{"formula": "InF2", "case": "sheet", "xc": "PBE", "density of states within about 0.4 eV of the Fermi level [states/eV per atom]": 0.289}
{"formula": "AgF₃Rb", "sg": "Pm-3m, #221", "case": "initial space group Cmmm", "xc": "LDA", "density of states within about 0.4 eV of the Fermi level [states/eV per atom]": 0.254, "shear modulus (Hill average) [GPa]": 22.53, "Young's modulus (Hill average) [GPa]": 61.91, "elastic constant C11 [GPa]": 134.5, "elastic constant C12 [GPa]": 55.69, "elastic constant C44 [GPa]": 15.22}
{"formula": "Pt2AlCu9", "sg": "P4/mmm", "xc": "optB86b-vdW", "density of states within about 0.4 eV of the Fermi level [states/eV per atom]": 0.307}
{"formula": "CNTi₂", "sg": "P3m1, #156", "case": "+2.4% strain applied along the [0001] axis", "xc": "PBEsol", "density of states within about 0.4 eV of the Fermi level [states/eV per atom]": 0.320}
{"formula": "C₇GePb₈", "sg": "P3m1, #156", "case": "at p = 4 GPa", "xc": "LDA", "density of states within about 0.4 eV of the Fermi level [states/eV per atom]": 0.196}
{"formula": "N₃NbTaTi", "sg": "C2/c, #15", "xc": "PBEsol", "density of states within about 0.4 eV of the Fermi level [states/eV per atom]": 0.396, "energy relative to the Imm2 order [meV/atom]": -5.712}
{"formula": "WTi2VO8", "sg": "C222", "case": "+3.6% uniaxial strain along [010]", "xc": "PBE", "density of states within about 0.4 eV of the Fermi level [states/eV per atom]": 0.516, "spin polarisation near the Fermi level [%]": 58.29, "largest spin moment on one atom [μB]": 1.750}
{"formula": "Be₂Mn", "sg": "P6₃/mmc, #194", "case": "(0001) biaxial strain, ε = +0.8%", "xc": "PBE", "density of states within about 0.4 eV of the Fermi level [states/eV per atom]": 0.677, "energy relative to the unstrained cell [meV/atom]": 1.419, "mean in-plane stress, positive in tension [GPa]": 3.514}